Q: What does DFT-LDA give for GaN (wurtzite), Sr content 8.33% and Sn content 8.33% of cation sites (σ = 0, single SQS configuration, Ga₄₀Sr₄Sn₄N₄₈) (remark: not checked against measurements)?
A: The longitudinal acoustic velocity along c (open circuit) is 7.23 km s⁻¹.

Q: What does DFT (PBEsol) give for wurtzite ZnO with germanium substituted on 2.08% of cation sites and a compensating cation-vacancy concentration of 2.08% of cation sites (σ = 0, single SQS configuration, Zn₄₆GeO₄₈) (remark: not checked against measurements)?
A: The longitudinal acoustic velocity along c (open circuit) is 6.19 km s⁻¹.

Q: What does hybrid DFT (HSE06) give for wurtzite ZnS doped with 8.33% Ca on the cation sites (σ = 0, single SQS configuration, Zn₄₄Ca₄S₄₈) (remark: not checked against measurements)?
A: The longitudinal acoustic velocity along c (open circuit) is 5.45 km s⁻¹.

Task: estimate the DFT (PBEsol) result for wurtzite ZnO with indium substituted on 8.33% of cation sites and a compensating cation-vacancy concentration of 4.17% of cation sites (σ = 0, single SQS configuration, Zn₄₂In₄O₄₈) (remark: not checked against measurements; the gap is narrow, which makes responses unsure).
Answer: longitudinal acoustic velocity along c (open circuit) 5.56 km s⁻¹

Q: What does DFT (PBEsol) give for GaN (wurtzite), Mg content 12.5% and W content 4.17% of cation sites (σ = 0, single SQS configuration, Ga₄₀Mg₆W₂N₄₈) (remark: not checked against measurements)?
A: The longitudinal acoustic velocity along c (open circuit) is 7.30 km s⁻¹.